Calculated properties

| Crystal | Space group | Functional | Electron effective mass m$_n$* (density of states) [m_0] | N$_c$ at room temperature [cm^-3] | Energy distance from the lowest conduction band to the next [eV] | Hole effective mass [m_0] | Density of states effective mass of holes [m_0] | Effective valence band density of states (300 K) [cm^-3] |
|---|---|---|---|---|---|---|---|---|
| C$_{13}$H$_{12}$F$_2$N$_2$O$_4$ | Pc | r²SCAN+rVV10 | 4.4 | 2.3e+20 | 0.00 | 3.4 | 5.4 | 3.1e+20 |